Calculated properties

When In-substituted SiGe (F-43m, 0.926% In occupancy on the Ge site, 2.2×10²⁰ cm⁻³) (chemically ordered alloy, periodic neutral impurities, r2SCAN lattice of the undoped host, spin-orbit coupling neglected) is calculated with LAK on r2SCAN geometries (remark: not checked against measurements), the shift of the valence band edge on doping (aligned at the host's cores) is 0.070 eV, the spectral weight kept by the valence band edge is 91 %, the share of the valence band edge on In is 3.1 %, the shift of the conduction band edge on doping (aligned at the host's cores) is 0.017 eV, the spectral weight kept by the conduction band edge is 99 % and the share of the conduction band edge on In is 0.3 %.